Simulation summary

wurtzite GaN (P63mc, #186), Re_{Ga}, net spin 2 μB at charge +2 and 1 μB at charge +1
functional: DD-r²SCAN
mass-weighted lattice relaxation ΔQ between the +2 and +1 charge states: 2.06 amu^½ Å
maximum ionic displacement between the +2 and +1 charge states: 0.12 Å

monoclinic Ga2O3, Cr_{Ga}, on the Ga site with 6 O neighbours at a mean 2.00 Å, net spin 2 μB at charge +1 and 3 μB at charge 0
functional: HISS
mass-weighted lattice relaxation ΔQ between the +1 and 0 charge states: 1.51 amu^½ Å
maximum ionic displacement between the +1 and 0 charge states: 0.12 Å

monoclinic HfO2 (P21/c), vanadium (V, which isn't a vacancy) on Hf's site, net spin 2 μB at charge -1 and 3 μB at charge -2
functional: r²SCAN
mass-weighted lattice relaxation ΔQ between the -1 and -2 charge states: 2.22 amu^½ Å
maximum ionic displacement between the -1 and -2 charge states: 0.22 Å

diamond cubic Si (Fd-3m, #227), Cd_{i}, net spin 1 μB at charge +1 and 0 μB at charge 0, in a metastable form at charge +1
functional: DD-r²SCAN
remark: one charge is never the lowest (negative U)
mass-weighted lattice relaxation ΔQ between the +1 and 0 charge states: 15.26 amu^½ Å
maximum ionic displacement between the +1 and 0 charge states: 1.38 Å

4H-SiC, (H_{i}–Be_{Si}) defect complex, on the quasi-cubic site of Si, net spin 1 μB at charge 0 and 0 μB at charge -1, in a metastable form at charge -1
functional: HSE06
mass-weighted lattice relaxation ΔQ between the 0 and -1 charge states: 0.79 amu^½ Å
maximum ionic displacement between the 0 and -1 charge states: 0.15 Å

InGaZnO4 (P2/m, #10), (Vac_{O}–Si_{Ga}) defect complex, with its cations ordered, on the O site with 1 Ga + 3 In neighbours at a mean 2.15 Å, net spin 1 μB at charge +2 and 0 μB at charge +1, in a metastable form at charge +1
functional: HISS
remark: one charge is never the lowest (negative U); the pair isn't bound at some charges
mass-weighted lattice relaxation ΔQ between the +2 and +1 charge states: 3.99 amu^½ Å
maximum ionic displacement between the +2 and +1 charge states: 0.22 Å

H interstitial near the amorphous Al2O3/amorphous SiO2 interface, 5.1 Å into the amorphous SiO2 from interface 1, bonded to 1 O at charge +1, bonded to 1 Si at charge -1
functional: HSE06
remark: one site in one model; its depth differs with its charge; this method missed its lab check; includes rebonding
1D configuration coordinate offset ΔQ, charge states +1/-1: 16.4 amu^½ Å

quartz (SiO2) (P3221, #154), As_{Si}, net spin 1 μB at charge 0 and 0 μB at charge -1
functional: r²SCAN
remark: one charge is never the lowest (negative U)
mass-weighted lattice relaxation ΔQ between the 0 and -1 charge states: 3.12 amu^½ Å
maximum ionic displacement between the 0 and -1 charge states: 0.24 Å

zinc-blende AlAs (F-43m), Co on Al's site, net spin 2 μB at charge 0 and 3 μB at charge -1
functional: HISS
mass-weighted lattice relaxation ΔQ between the 0 and -1 charge states: 1.55 amu^½ Å
maximum ionic displacement between the 0 and -1 charge states: 0.08 Å

interstitial H near the interface of Al2O3 on As-terminated In0.5Ga0.5As(001), 9.2 Å into the In0.5Ga0.5As from interface 1, the upper As-terminated (001) face of In0.5Ga0.5As against Al2O3, bonded to 1 As + 1 In at charge +1, bonded to 1 Ga at charge -1
functional: HSE06
remark: one site in one model; a metastable level; its depth differs with its charge; this method missed its lab check; includes rebonding
1D configuration coordinate offset ΔQ, charge states 0/-1: 11.7 amu^½ Å

beta-Si3N4, Sb_{N}, on the N site with 3 Si neighbours at a mean 1.74 Å, net spin 0 μB at charge 0 and 1 μB at charge -1
functional: r²SCAN
remark: it has rearranged away from the named sites; one charge is never the lowest (negative U)
mass-weighted lattice relaxation ΔQ between the 0 and -1 charge states: 2.51 amu^½ Å
maximum ionic displacement between the 0 and -1 charge states: 0.28 Å

monoclinic ZrO2 (P21/c), Re on Zr's site, net spin 1 μB at charge -4 and 0 μB at charge -5
functional: HSE06
remark: one charge is never the lowest (negative U)
mass-weighted lattice relaxation ΔQ between the -4 and -5 charge states: 1.91 amu^½ Å
maximum ionic displacement between the -4 and -5 charge states: 0.12 Å

H interstitial near the amorphous HfO2/amorphous InGa3Zn2O8 interface, 6.3 Å into the amorphous InGa3Zn2O8 from interface 1, bonded to 1 O at charge +1, bonded to 1 Ga + 1 Zn at charge -1
functional: HSE06
remark: one site in one model; one charge is only metastable; the glass itself may hold the carrier; includes a wider rearrangement of the stack; not converged with the cell's size; this method missed its lab check; includes rebonding
1D configuration coordinate offset ΔQ, charge states +1/-1: 24.4 amu^½ Å

H interstitial near the m-HfO2(001)/a-SiO2 interface, 3.4 Å into the amorphous SiO2 from interface 2, bonded to 1 O at charge +1, bonded to 1 Si at charge -1
functional: HSE06
remark: one site in one model; a metastable level; its depth differs with its charge; this method missed its lab check; includes rebonding
1D configuration coordinate offset ΔQ, charge states +1/0: 4.2 amu^½ Å

O vacancy near the amorphous Al2O3/amorphous InGaZnO4 interface, 5.1 Å into the amorphous InGaZnO4 from interface 2, at a site bonded to 2 In + 2 Zn
functional: HSE06
remark: one site in one model; one charge is only metastable; the glass itself may hold the carrier; includes a wider rearrangement of the stack; not converged with the cell's size; a lower structure may be missing; this method missed its lab check; includes rebonding
1D configuration coordinate offset ΔQ, charge states +2/0: 29.5 amu^½ Å

corundum (Al2O3), Rh_{Al}, net spin 1 μB at charge -1 and 2 μB at charge -2
functional: HSE06
mass-weighted lattice relaxation ΔQ between the -1 and -2 charge states: 1.95 amu^½ Å
maximum ionic displacement between the -1 and -2 charge states: 0.15 Å

H interstitial near the amorphous HfO2/amorphous InGaZn4O7 interface, 1.1 Å into the amorphous InGaZn4O7 from interface 1, bonded to 1 O at charge +1, bonded to 1 Hf + 1 Zn at charge -1
functional: HSE06
remark: one site in one model; one charge is only metastable; the glass itself may hold the carrier; this method missed its lab check; includes rebonding
1D configuration coordinate offset ΔQ, charge states +1/-1: 13.1 amu^½ Å

wurtzite ZnO (P63mc), vacancy of O next to a vacancy of O, net spin 1 μB at charge +1 and 0 μB at charge 0
functional: r²SCAN
remark: one charge is never the lowest (negative U); the pair isn't bound at some charges
mass-weighted lattice relaxation ΔQ between the +1 and 0 charge states: 5.28 amu^½ Å
maximum ionic displacement between the +1 and 0 charge states: 0.31 Å

zinc-blende SiGe, Rh_{Si}, an ordered alloy, net spin 1 μB at charge 0 and 0 μB at charge -1
functional: DD-r²SCAN
remark: the same atoms are lower as another defect
mass-weighted lattice relaxation ΔQ between the 0 and -1 charge states: 3.12 amu^½ Å
maximum ionic displacement between the 0 and -1 charge states: 0.16 Å

O vacancy near the SiO2/Si0.75Ge0.25(110) interface, with Si0.75Ge0.25 strained to Si, 4.7 Å into the amorphous SiO2 from interface 2, at a site bonded to 2 Si
functional: HSE06
remark: one site in one model; one charge is only metastable; this method missed its lab check; includes rebonding
1D configuration coordinate offset ΔQ, charge states +1/0: 18.9 amu^½ Å

C (Fd-3m), interstitial H, net spin 0 μB at charge +1 and 1 μB at charge 0
functional: r²SCAN
mass-weighted lattice relaxation ΔQ between the +1 and 0 charge states: 0.78 amu^½ Å
maximum ionic displacement between the +1 and 0 charge states: 0.45 Å

V_N near the interface of SiO2 and Si3N4, with SiO2 on top, 0.7 Å into the amorphous Si3N4 from interface 1, at a site bonded to 3 Si
functional: HSE06
remark: one site in one model; the defect moves or rebonds away from this site; this method missed its lab check; includes rebonding
1D configuration coordinate offset ΔQ, charge states +1/-1: 18.1 amu^½ Å

diamond-cubic Ge (Fd-3m), Mn on Ge's site, net spin 3 μB at charge 0 and 4 μB at charge -1
functional: HSE06
remark: may be a broken-symmetry spin state
mass-weighted lattice relaxation ΔQ between the 0 and -1 charge states: 2.07 amu^½ Å
maximum ionic displacement between the 0 and -1 charge states: 0.07 Å

O dangling bond with two Al back bonds close to the interface of amorphous Al2O3 on monolayer MoS2, 1.2 Å into the amorphous Al2O3 from interface 1
functional: HSE06+D3(BJ)
remark: one site in one model; a metastable level; the defect moves or rebonds away from this site; includes a wider rearrangement of the stack; not converged with the cell's size; its depth differs with its charge; this method missed its lab check; includes rebonding
1D configuration coordinate offset ΔQ, charge states +1/0: 72.1 amu^½ Å